First-principles data

* P4̄m2 Ga₂AsP(112) [zincblende (110)] with a Pnma YF₃(010) overlayer: r2SCAN+rVV10 work per unit area to separate the interface into two free surfaces 0.31 J/m², d_min (film–substrate) 1.93 Å, interface dipole potential -0.33 eV
* F4̄3m YPtSb(100) with a P6₃/mmc BaAgSb(101̄0) overlayer: r2SCAN+rVV10 work per unit area to separate the interface into two free surfaces 1.26 J/m², d_min (film–substrate) 2.73 Å, interface dipole potential -0.27 eV
* P6̄m2 MoC(101̄0) with a Fm3̄m ZrB₁₂(110) overlayer: r2SCAN+rVV10 work per unit area to separate the interface into two free surfaces 4.59 J/m², d_min (film–substrate) 1.50 Å, CPD -0.49 eV
* P4̄m2 AlGaAs₂(100) [zincblende (110)] with a Fd3̄m Ge(110) overlayer: r2SCAN+rVV10 reversible work per unit area to separate the interface into two free surfaces 2.14 J/m², closest approach of atoms across the junction 2.47 Å, interface dipole energy 0.28 eV
* Pnma Ca₂SiO₄(100) with a C2/c Ta₆S(001) overlayer: r2SCAN+rVV10 (remark: this method failed a lab check: work of separation) work per unit area to separate the interface into two free surfaces 1.48 J/m²
* Bi(0001)/rock salt-structured KCl(001): r2SCAN+rVV10 (remark: this method failed a lab check: a work of adhesion's change between two substrates) reversible work per unit area to separate the interface into two free surfaces 0.18 J/m², adhesion work (no more than twice the surface energy of the metal) 0.18 J/m², contact angle (CA) 116 degrees
* Cu(111)/B-type pentoxide-structured Ta₂O₅(111): r2SCAN+rVV10 (remark: this method failed a lab check: a work of adhesion's change between two substrates) reversible work per unit area to separate the interface into two free surfaces 0.90 J/m², adhesion work (no more than twice the surface energy of the metal) 0.90 J/m², contact angle (CA) 121 degrees
* TiAl(101)/wolframite-structured InTaO₄(1̄11): r2SCAN+rVV10 (remark: this method failed its lab check) reversible work per unit area to separate the interface into two free surfaces 2.30 J/m², adhesion work (no more than twice the surface energy of the metal) 2.30 J/m², contact angle (CA) 83 degrees
* Pm-3m LuPd(100) on Pbca ZnAs(100): r2SCAN+rVV10 (remark: this method failed a lab check: work of separation) work per unit area to separate the interface into two free surfaces 2.40 J/m²
* C2/c Ta₂O₅(100) with a Pm3̄m NbIr₃(111) overlayer: r2SCAN+rVV10 (remark: this method failed a lab check: work of separation) work per unit area to separate the interface into two free surfaces 1.99 J/m²
* I4₁/amd ZrSiO₄(110) with a C2/c GdNbO₄(010) overlayer: r2SCAN+rVV10 work per unit area to separate the interface into two free surfaces 1.19 J/m², d_min (film–substrate) 2.05 Å, interface dipole potential -0.75 eV
* F4̄3m AlAs(110) with a F4̄3m GaP(110) overlayer: r2SCAN+rVV10 reversible work per unit area to separate the interface into two free surfaces 2.00 J/m², closest approach of atoms across the junction 2.37 Å, interface dipole energy 0.14 eV